DFT results

Calculations on AlH2Cl adsorbed on the (10-11) facet of Ni2Al3 with Al as the terminating layer with rev-vdW-DF2 yield a vibrational zero-point energy change accompanying adsorption of 0.04 eV, a net Bader charge of the adsorbate of -1.23 e, an adsorbate-induced work function change, one adsorbate per 1.21 nm² of 0.44 eV and a largest harmonic frequency of the adsorbed species of 1851 cm⁻¹.

With rev-vdW-DF2, we obtain for AlHCl2 adsorbed on Al/Cu-terminated η2-CuAl(001) (axes b < c < a) a vibrational zero-point energy change accompanying adsorption of 0.02 eV, a net Bader charge of the adsorbate of -0.42 e, an adsorbate-induced work function change, one adsorbate per 1.23 nm² of 0.41 eV and a largest harmonic frequency of the adsorbed species of 1875 cm⁻¹.

Calculations on the CH2CNH–NiSi(010) adsorption system (nickel/silicon surface termination, Miller indices in the b < a < c setting) with rev-vdW-DF2 yield a vibrational zero-point energy change accompanying adsorption of 0.1 eV, a net Bader charge of the adsorbate of -1.39 e, an adsorbate-induced work function change, one adsorbate per 1.16 nm² of -0.44 eV and a largest harmonic frequency of the adsorbed species of 3407 cm⁻¹.

Calculations on CH3OH adsorbed on Al-terminated D023-ZrAl3(110) with rev-vdW-DF2 yield a vibrational zero-point energy change accompanying adsorption of 0.05 eV, a net Bader charge of the adsorbate of -0.14 e, an adsorbate-induced work function change, one adsorbate per 1.47 nm² of -0.47 eV and a largest harmonic frequency of the adsorbed species of 3377 cm⁻¹.

Calculations on cyclo[CH2CH2CH2CH2CH2CH2CH2CH2] adsorbed on Al/Cu-terminated θ-CuAl2(101) with rev-vdW-DF2 yield a vibrational zero-point energy change accompanying adsorption of -0.01 eV, a net Bader charge of the adsorbate of -0.11 e, an adsorbate-induced work function change, one adsorbate per 1.41 nm² of -0.16 eV and a largest harmonic frequency of the adsorbed species of 2975 cm⁻¹.